Computed values

r2SCAN+rVV10 run on layered hexagonal (held flat) GaN with Be on 8.33% of the cation sites and Hf on 8.33% of the cation sites, stress-free, one quasi-random Ga40Be4Hf4N48 cell (remark: the same calculation in HSE06 missed its lab check) finished: theoretical energy band gap (counting any defect levels) = 1.87 eV
DD-r2SCAN run on corundum (Al2O3), C–Cl complex (C_{O}–Cl_{O}), in its lowest form at each charge (remark: not checked against measurements) finished: lowest eigenvalue of the elastic dipole tensor in charge state +1, with the Fermi level at the VBM (positive for lattice expansion) = 15.3 eV, elastic dipole tensor, middle principal component, q = +1, EF at VBM, positive if the defect expands the lattice = 26.4 eV, highest principal component of the elastic dipole tensor, P_max (charge state +1, Fermi level at the valence band maximum, positive for expansion of the host) = 41.0 eV
HSE06 on r2SCAN geometries run on amorphous In-Ga-Zn-O (In:Ga:Zn = 4:1:1), O atom (bonded to 3 In and 1 Zn; 2.85 Å from the defect) at an O vacancy holding one H (charge -1; as H on metal; the missing O was bonded to 4 In; nearest metals In at 1.9 Å, In at 1.9 Å, In at 2.2 Å, In at 2.7 Å and In at 3.9 Å) (remark: such values missed their lab check; a learned potential made the glass; it may ionize in a larger cell; metals trap two of the electrons, and in HSE06 such forms are almost never as stable as charge +1) finished: ¹⁷O quadrupole coupling C_Q (eQV_zz/h) = 2.80 MHz
harmonic transition-state theory on RPBE//rev-vdW-DF2 run on dissociation of adsorbed Si3H8 into adsorbed SiH3SiHSiH3 and H on the F-covered, Si-terminated Mo3Si(110) surface (14.8 F nm⁻²), 1.35 nm² cell (remark: the surface itself rearranges; the layer rearranges into a lower form than its reference; it may split as it lands; counts from the reactant's rearranged layer; may include a further rebuilding of the surface; the reactant is unbound in this method, so this means little) finished: log10 of the forward rate coefficient in s⁻¹ at 200 °C = -12.9, log10 of the forward rate coefficient in s⁻¹ at 300 °C = -8.8, log10 of the forward rate coefficient in s⁻¹ at 400 °C = -5.9
harmonic transition-state theory on optB88-vdW//rev-vdW-DF2 run on dissociation of adsorbed SiH4 into SiH3* and H* on Ir(211) bearing 1.6 hexafluoroacetylacetonate per nm², 1.82 nm² cell, hfac: hexafluoroacetylacetonate (remark: the same calculation in rev-vdW-DF2 missed its lab check on clean surfaces' barriers; the saddle is mainly another motion than the bond's breaking; may be too fast, as any rise to the separated fragments isn't counted; a reactant or product has no intact minimum) finished: log10 of the reactive uptake coefficient at 300 °C, excluding site blocking by the layer = -2.5
DFT (r2SCAN) run on TaSi2 (P6222), H trapped at a vacancy of Ta, H next to 2 Si and 1 Ta finished: minimum H-Si distance = 1.77 angstrom, minimum H-Ta distance = 1.87 angstrom, d(H–V_Ta) with the vacancy at the nearest ideal Ta site = 1.69 angstrom
HSE06 (relaxed in HSE06) run on substitutional chlorine impurity (Cl_O) in amorphous In-Ga-Zn-O of composition In:Ga:Zn = 1:3:6, mean over sites (remark: a learned potential made the glass; not checked against measurements; some of the neutral vacancies are shallow in r2SCAN, and may ionise in a larger cell) finished: Fermi level, counted upwards from the conduction band minimum, at which the ion takes two electrons and parts into a neutral O vacancy and a distant ion (charge +1) = 0.26 eV
hybrid DFT (HSE06) run on monoclinic ZrO2, N–Sc complex (N_{O}–Sc_{Zr}), charge -1, spin 1/2, on the O site with 4 Zr at a mean 2.21 Å, about C1 symmetry, nucleus: O with 3 Zr at 2.15 to 2.28 Å and 1 Sc at 2.20 Å, 2.69 Å from the atom with the most spin (remark: this charge is never the stable one) finished: smallest-magnitude principal value of the ¹⁷O hyperfine tensor = -7.81 MHz, ¹⁷O A-tensor eigenvalue of intermediate magnitude = -7.97 MHz, ¹⁷O principal hyperfine coupling constant (largest in magnitude) = -26.7 MHz, core-polarization contribution to the ¹⁷O isotropic hyperfine coupling constant = 4.91 MHz